Calculated properties

HSE06 hybrid DFT predicts that a two-Si-backed N dangling-bond trap near the Si3N4-on-Si(001) interface (0.0 Å into the Si from interface 2, total charge -1, reaction: N-H + H in a bond of the channel → bare N + H2) (remark: one path at one site in one model; the bonds that change differ from those named; not checked against measurements) has an energy of the initial state relative to the neutral dangling bond alone, H2 in the gas and an electron at the conduction edge of Si of -1.38 eV and an energy of the transition state relative to the neutral dangling bond alone, H2 in the gas and an electron at the conduction edge of Si of -0.09 eV.
r2SCAN meta-GGA predicts that Si_2O≡Si dangling bond near the Si(001)/HfSiO4 interface (0.7 Å into the Si from interface 1, the upper (001) face of Si against HfSiO4, total charge -1, reaction: Si-H + H in a bond of the channel → bare Si + H2) (remark: one path at one site in one model; the bonds that change differ from those named; the H2 is bound to the site; the reactants have a lower arrangement; the same calculation in HSE06 missed its lab check) has an energy of the initial state relative to the neutral dangling bond alone, H2 in the gas and an electron at the conduction edge of Si of -0.34 eV.